First-principles data

model SiOCH: methylated a-SiO₂, 2.8 Si-CH₃ nm⁻², 1.4 OH nm⁻², dichlorodimethylsilane adsorbed, 1.45 nm² cell; r²SCAN+rVV10 (remark: one patch of a glass that a learned potential made; the slab may have a lower form); d(Cl_ads–H_surf), shortest 2.49 Å; Bader charge of the adsorbate 0.02 e